DFT results

| compound | symmetry | system | method | remark | result |
|---|---|---|---|---|---|
| Cu3AgNb4O12 | P1, triclinic | - | r2SCAN | doubtful | hole effective mass (harmonic mean over directions) 2.626 mₑ |
| TiNb14Al | P4/mmm, tetragonal | point defect V_Nb⁰ (site 1 of 5), 32-atom cell, from the pure elements | r2SCAN | - | defect formation enthalpy ΔH_f 2.55 eV |
| Au3Cu7 | C2/m | (100) surface, 6.6 Å film | r2SCAN+SOC | - | electronic density of states near the Fermi level (within about 0.2 eV) 0.303 states/eV per atom |
| NaCl-type InTe | - | point defect Sb_In, 12.5% Sb | PBEsol | doubtful: the k-mesh, or the interpolation on it, may be too coarse | electronic density of states near the Fermi level (within about 0.4 eV) 0.452 states/eV per atom |
| Pt4Si | P4/nmm | - | r2SCAN | - | average volume per atom 15.4 Å3/atom |
| FeInGaO4 | Imma | neutral Ga vacancy, 28-atom cell | TM | - | electronic density of states near the Fermi level (within about 0.4 eV) 0.226 states/eV per atom; spin polarization ratio near the Fermi energy -80.26 %; total magnetic moment per cell 19 μB; highest spin magnetic moment among all atomic sites 3.978 μB |
| Hf2Nb2TiC5 | R3m, rhombohedral | point defect Ta_Ti, 1 in 4 | HSE06 | doubtful: it includes the strain energy of another functional's geometry | substitution energy 0.15 eV |
| TaMo | - | film, in (001) orientation,, about 11 Å thick ({110} on the underlying cubic axes), with W for the outermost Ta | r2SCAN | - | electronic density of states near the Fermi level (within about 0.2 eV) 0.554 states/eV per atom |
| Fe4CoSb4 | I4/m | - | r2SCAN | doubtful: it includes the strain energy of another functional's geometry | mixing enthalpy with respect to I4/m Fe5Sb4 and I4/m Co5Sb4 -19.74 meV atom⁻¹ |
| YZr11 | P6/mmm, hexagonal | point defect V_Zr⁰ (next to 11 Zr), 36-atom cell | PBEsol | - | electronic density of states near the Fermi level (within about 0.4 eV) 1.275 states/eV per atom |
| (110)-oriented Ta5Pt surface | C2/m, monoclinic | 12.7 Å film | MACE-MPA-0 (machine-learned potential) | - | surface formation energy 2.56 J m⁻² |
| FeBiO4 | Cmmm, orthorhombic | - | HSE12 | - | highest spin magnetic moment among all atomic sites 4.260 μB |
| Cr3PtN | Pm-3m | S substituting for N, 1 in 8 | PBEsol | doubtful | electronic density of states near the Fermi level (within about 0.4 eV) 1.071 states/eV per atom; spin polarization ratio near the Fermi energy -1.26 %; highest spin magnetic moment among all atomic sites 0.967 μB |
| Mo2Si5C7 | R3m, rhombohedral | point defect In_Mo (site 2 of 2), 12.5% In | r2SCAN | - | electronic density of states near the Fermi level (within about 0.4 eV) 0.222 states/eV per atom |
| ZrSn3Se8 | P2/m, monoclinic | point defect Al_Sn (site 1 of 2), 1 in 9 | HSE06+D3(BJ) | doubtful: it includes the strain energy of another functional's geometry | substitution energy -0.25 eV |
| KB3H8 | P2_1/m, monoclinic | point defect C_B (4-fold site), 1 in 12 | HSE06 | - | substitution energy 1.21 eV |
| Co6GaAl5 | Cmmm, orthorhombic | - | r2SCAN | - | enthalpy of formation -0.48 eV atom⁻¹ |
| Bi5SbS4Te5 | Cm | sheet, 1 layer | r2SCAN+D3(BJ) | - | mean nearest-neighbour distance 2.852 angstrom; vertical distance between the top and bottom atoms 7.784 angstrom; lattice parameter along the a axis 4.193 angstrom; b-axis lattice constant 21.76 angstrom |
| Sr3NbAl2O9 | P-3m1 | La substituting for Sr (site 2 of 2), 11.1% La | BLYP | - | electronic density of states near the Fermi level (within about 0.4 eV) 0.325 states/eV per atom |
| Ag2Cu7 | I4/mmm | - | MEAM (force field) | doubtful: it relaxed to a cell whose proportions differ from the given one's by over 8% | Voigt–Reuss–Hill shear modulus 51.39 GPa; E_Hill 136.8 GPa; elastic stiffness coefficient c11 220.7 GPa; elastic stiffness coefficient c12 79.87 GPa; elastic stiffness coefficient c13 114.9 GPa; elastic stiffness coefficient c33 159.6 GPa |
| RuCo2Cu | P4/mmm | neutral Ru-on-Cu antisite, 32-atom cell | PBEsol+DMFT | - | largest persistent d-electron local moment in the paramagnet 0.745 μB; max. instantaneous d moment 1.625 μB |
| TaNb2N3 | P-3m1, trigonal | point defect V_Ta⁰, 48-atom cell, from the pure elements | HSE06 | doubtful: it includes the strain energy of another functional's geometry | defect formation enthalpy ΔH_f 2.11 eV |
| (001)-oriented NbMoSi surface | Pnma, orthorhombic | 8.0 Å film | r2SCAN | - | surface formation energy 2.53 J m⁻² |
| PbGe2F6 | C2/m | (010) surface, 13.9 Å film | r2SCAN | - | mean nearest-neighbour distance 1.926 angstrom; distance between the top and bottom atomic planes of the slab 11.67 angstrom; minimum atomic pair distance r_min 1.846 angstrom |
| Sr2RhAgN | P4/mmm | - | PBEsol | - | bulk modulus B_0 71 GPa |
| (10-11)-oriented HfMn6Sn6 surface | P6/mmm, hexagonal | 8.2 Å film | PBEsol | - | mean nearest-neighbour distance 2.635 angstrom; distance between the top and bottom atomic planes of the slab 7.027 angstrom; minimum atomic pair distance r_min 2.525 angstrom |
| Cu2ZnSiSe4 | Pmn2_1, orthorhombic | point defect Fe_Cu, 1 in 8 | r2SCAN | - | lattice parameter along the a axis 7.745 angstrom; b-axis lattice constant 6.790 angstrom; lattice parameter c 6.458 angstrom; average distance from the impurity site to the 4 nearest atoms 2.425 angstrom; per-atom volume change ΔV/V_0 0.472 % |
| Hf4Ru3Ir | I4/mmm | (100) surface, 9.1 Å film | r2SCAN | - | calculated E_gap 0.00 eV |
| L12 AuCu3 | - | - | HSE03 | - | electronic density of states near the Fermi level (within about 0.4 eV) 0.236 states/eV per atom |
| Cs2MgFeC6N6 | Fm-3m, cubic | point defect Ga_C, 1 in 12 | r2SCAN+rVV10 | - | calculated largest eigenvalue gap in the neighborhood of the Fermi level 2.682 eV; calculated energy gap between occupied and unoccupied states 0.911 eV |
| LaFe2Si | R-3m | (11-20) surface, 6.1 Å film | HSE06 | - | calculated E_gap 0.00 eV |
| ZrS | P4/nmm, tetragonal | point defect Lu_Zr, 1 in 16 | SCAN+rVV10 | doubtful: it includes the strain energy of another functional's geometry | substitution energy -0.61 eV |